Computed values

Compound & Space group & Case & expt. & Method & Result \\
\hline
CaYPd6 & P4/mmm & Zr substituting for Ca, 1 in 4 & - & HSE06 & electronic density of states near the Fermi level (within about 0.4 eV) 0.344 states/eV per atom \\
delta′-NbN & P6₃/mmc, hexagonal & - & - & TM & electronic density of states near the Fermi level (within about 0.4 eV) 0.205 states/eV per atom \\
scandium vanadium boride (ScV₃B₈) & P6/mmm, hexagonal & neutral vacant boron site (Va_B) (site 1 of 2), 48-site supercell & - & r2SCAN+D3(BJ)-ATM & electronic density of states near the Fermi level (within about 0.4 eV) 0.294 states/eV per atom \\
CmPt₂ & Fd3̄m, cubic & neutral substitutional platinum impurity at the Cm site (Pt_Cm), 24-site supercell & - & HSE06 & electronic density of states near the Fermi level (within about 0.4 eV) 0.433 states/eV per atom; spin polarization near the Fermi level -1.78 %; total spin moment per cell 49.11 μB; highest spin magnetic moment among all atomic sites 6.906 μB \\
uranium arsenide (UAs₂) & Pnma, orthorhombic & - & UAs2 (P4/nmm): ordered moment 1.6 μB (for U, 4.2 K) & r2SCAN & electronic density of states near the Fermi level (within about 0.4 eV) 0.722 states/eV per atom; spin polarization near the Fermi level 82.17 %; highest spin magnetic moment among all atomic sites 2.042 μB \\
intermetallic Nb₂WMo₄ & R3m, rhombohedral & - & - & HISS & electronic density of states near the Fermi level (within about 0.4 eV) 0.366 states/eV per atom \\
hafnium zirconium titanium nitride (HfZr₂Ti₃N₆) & P2/m, monoclinic & - & - & r2SCAN+SOC & electronic density of states near the Fermi level (within about 0.4 eV) 0.423 states/eV per atom \\
ZrAuZn4 & P6/mmm & Ti substituting for Zr, 1 in 6 & - & HSE06 & electronic density of states near the Fermi level (within about 0.4 eV) 0.338 states/eV per atom \\